Calculated properties

r2SCAN predicts that GeSi4Sn [I-4m2] (biaxially strained by -2.25% in the (001) plane, cell otherwise fixed) has an E(ε) − E(0) of 14.47 meV/atom and a half-trace of the in-plane stress tensor (compression negative) of -4.699 GPa.
r2SCAN+SOC predicts that RuO2 [P42/mnm] (+1.5% uniaxial strain along [100]) has a density of states within about 0.2 eV of the Fermi energy of 0.508 states/eV per atom, an E(ε) − E(0) of 0.727 meV/atom and a σ_uniaxial (tensile > 0) of 1.558 GPa.
PBEsol gives Hf2WPd [P4/mmm] (+1.5% uniaxial strain along [110]) a softest optical mode frequency at q = 0 (negative if unstable) of 90.71 cm-1.
HISS+SOC predicts that S4SnThTl2 [P2/m] has a calculated E_g^dir of 1.698 eV.